Computed values

zirconium dodecaboride [Fm-3m, No. 225], (111) plane strained biaxially by +1.2% by hybrid DFT (HSE06) => lowest ω_opt(Γ) (< 0 if imaginary) 193.7 cm^-1
C6H6In2F2O4 [P-1], at 0.5 GPa by r²SCAN+D3(BJ) => computed energy band gap 3.54 eV
Cu₄Co₃Ta₃ [P3m1, No. 156] by PET-OMat-S (machine-learned potential) => bulk modulus 155 GPa
Pt₃RhIrLa [Imma, No. 74] by DFT-PBEsol => θD from elastic constants 310.3 K